Compound  Symmetry  Case  Theory  Remark  Silicon 2p initial-state chemical shift in binding energy, referenced to the perfect lattice and averaged over the 2 atoms in the lower-valued of 2 distinct sets lying 1.5 Å from the centre of the defect [eV]  Initial-state Si 2p core-level binding energy shift relative to the pristine crystal for an atom 1.5 Å from the defect center (higher value of 2 inequivalent site types at that distance) [eV]  Initial-state Si 2p core-level binding energy shift relative to the pristine crystal for an atom 2.3 Å from the defect center [eV]  Initial-state chemical shift of the Si 2p binding energy with respect to the defect-free host, averaged over 2 atoms located 2.6 Å from the center of the defect [eV]  Initial-state Si 2p core-level binding energy shift relative to the pristine crystal for an atom 3.2 Å from the defect center [eV]  Initial-state Si 2p core-level binding energy shift relative to the pristine crystal for an atom 3.3 Å from the defect center [eV]
4H-SiC  P63mc  Si on C's site next to Si on C's site, 4H polytype, charge 0, on the C site with 4 Si at 1.89 Å and the C site with 4 Si at 1.88 to 1.90 Å  r²SCAN  such values missed their lab check; the frozen core may make Si's shifts 10 to 20% too large  -2.70  -1.14  -0.44  -0.54  -0.56  -0.54